First-principles data

Calculations on single S atom on free-standing 1L h-BN with a four-atom vacancy of one N plus its three first neighbours with HSE06-D3(BJ) on r2SCAN+rVV10 geometries (remark: r2SCAN+rVV10 missed the one such barrier measured; bonds of the sheet break open; the top is no saddle, but the path's highest minimum; only between two bound sites, not for getting free; leaving the opening costs more; partly strain, at r2SCAN+rVV10's lattice constant; this method shows no barrier at that structure) yield a penetration barrier with respect to the deepest adsorption minimum of -0.06 eV. With RPBE on r2SCAN+rVV10 geometries, we obtain for single Pd atom on freestanding 1H-MoSe₂ monolayer with two adjacent Se column vacancies (four Se atoms missing) (remark: not checked against measurements; leaving the opening costs more) a ΔE‡ for passage through the sheet from the most stable site of 0.69 eV. With r2SCAN+rVV10, we obtain for one Y atom on suspended single-layer 1H-MoSe₂ with one O substituting for Se on the upper side (remark: not checked against measurements; assumes that the spin changes freely) a ΔE‡ for passage through the sheet from the most stable site of 2.73 eV. Calculations on a single Ti adatom on free-standing pristine monolayer 1H-WSe₂ under 4% biaxial tensile strain with RPBE on r2SCAN+rVV10 geometries (remark: not checked against measurements; may not be converged; assumes that the spin changes freely; at its deepest site the atom has taken the place of one W, which it pushed off) yield a ΔE‡ for passage through the sheet from the most stable site of 1.93 eV. With HSE06+rVV10 on r2SCAN+rVV10 geometries, we obtain for a single Ta adatom on free-standing pristine monolayer 1H-MoS₂ under 4% biaxial tensile strain (remark: not checked against measurements; the highest hop lies on one face, not in the crossing; assumes that the spin changes freely) a ΔE‡ for passage through the sheet from the most stable site of 2.92 eV. With r2SCAN+rVV10, we obtain for one Hf atom on suspended single-layer 1H-MoTe₂ with two vertically aligned Te vacancies, one per face (remark: not checked against measurements; the saddle is unconfirmed; leaving the opening costs more; at its deepest site the atom has taken the place of one Mo, which it pushed off) a ΔE‡ for passage through the sheet from the most stable site of 1.11 eV.